DFT results

Task: estimate the PBE0 result for HfZr<sub>2</sub>TiO<sub>8</sub> (space group C222) (C222 ordering, 50% unlike pairs) (remark: doubtful: it includes the strain energy of another functional's geometry).
Answer: energy relative to the C222 order with 100% unlike pairs 0.515 meV/atom